Computed values

rev-vdW-DF2//r²SCAN+rVV10 gives 1,2-ethanedithiol adsorbed on amorphous SiO$_2$ with 4.1×10¹⁴ OH/cm² (1.45 nm² supercell) (remark: not checked against measurements; one patch of a glass that a learned potential made; the slab has a lower form) a molecular adsorption energy (negative if bound) of -0.89 eV.

HSE06 on r²SCAN geometries gives an In atom (neighbours O at 2.04, 2.07, 2.11, 2.15 and 2.20 Å; nearest metal Ga at 3.19 Å; 4.93 Å from the defect) at an O vacancy holding one H (charge 0; as H on metal; the missing O was bonded to 2 Ga and 1 Zn; nearest metals Zn at 1.8 Å, Ga at 1.9 Å, Ga at 1.9 Å, Zn at 3.2 Å and In at 3.3 Å) in amorphous InGaZnO4 (remark: not checked against measurements; a learned potential made the glass; it may ionize in a larger cell; this method's Ga and In couplings were 30 to 70% too small in two measured radicals; the isotropic part lacks core polarization; this form is never the stable one in HSE06) an isotropic ¹¹⁵In hyperfine coupling of 84.0 MHz, a principal ¹¹⁵In hyperfine value (smallest in size) of 82.0 MHz, a principal ¹¹⁵In hyperfine value (middle in size) of 82.0 MHz and a principal ¹¹⁵In hyperfine value (largest in size) of 89.0 MHz.

rev-vdW-DF2 predicts that the XeF$_2$ adsorption complex on clean Mo(110) (coverage 0.89 per nm², reacted: split into Xe (on Mo) and 2 × F (on Mo), 2 Xe-F bonds opened) has a shortest bond from adsorbate F to surface Mo of 2.14 Å.

transition-state theory on r²SCAN+rVV10 with PBEsol's prefactor gives a single Mo adatom on Ru(0001) with In in a quarter of its top layer (remark: not checked against measurements; the slab's magnetism may be an artefact; the added element's arrangement is assumed; the prefactor is assumed, and may be tenfold off) a rate per path of exchange with a surface atom (25 °C) of 1.2e-26 s⁻¹, a rate per path of exchange with a surface atom (100 °C) of 6.7e-19 s⁻¹, a rate per path of exchange with a surface atom (250 °C) of 4.4e-10 s⁻¹ and a rate per path of exchange with a surface atom (400 °C) of 3.3e-05 s⁻¹.

PBEsol ΔSCF on r²SCAN+rVV10 geometries predicts that a surface Hf atom (bonded to 5 O and N, and to O of the adsorbate; 1.2 Å below the adsorbate-free surface's top heavy atom) beside reacted acetic acid (split into C2H3O2 (on Hf) and H (on N)) on aminated monoclinic HfO$_2$(001) with 3.8 × 10¹⁴ cm⁻² bridging NH$_2$ and 3.8 × 10¹⁴ cm⁻² bridging OH (θ = 0.95 nm⁻²) (remark: its lab check passed, but had no case like this; the surface is metastable, as it has a lower form; other products may be lower; less sure for a transition metal in a compound) has a core-level Hf 4f7/2 binding-energy shift (relative to the substrate's own line) of 0.01 eV.

r²SCAN+rVV10 predicts that the reaction C5H7O2* + NH3 → Hacac + NH2* at a full inhibitor layer of acetylacetone (enol) (bound by Hacac → C5H7O2* + ½ H2; 2.7 per nm²) on clean W(110) (1.48 nm² supercell) (remark: this method missed its lab check on layers' densities and losses) has an activation barrier (from the adsorbed state) of 0.93 eV, a transition-state energy (relative to the separated reactants) of 0.49 eV, a reaction energy (from the separated reactants to the adsorbed products) of 0.15 eV, a reaction energy (from the separated reactants to the separated products) of 1.98 eV and a desorption energy of the gaseous product of 1.83 eV.